Computed values

Task: estimate the PET-OMat-S (machine-learned potential) result for C2MoSiTi2 [P-6m2, No. 187].
Answer: polycrystalline shear modulus in the Voigt-Reuss-Hill approximation 124.7 GPa, Young's modulus (Voigt–Reuss–Hill average) 311.4 GPa, elastic stiffness coefficient c11 347.3 GPa, elastic stiffness coefficient c12 108.3 GPa, elastic stiffness coefficient c13 147.7 GPa and elastic stiffness coefficient c33 356.7 GPa

Q: What does WC give for Al6TaW [C2/m, No. 12] (remark: doubtful: it includes the strain energy of another functional's geometry)?
A: The E_form is -0.21 eV atom⁻¹.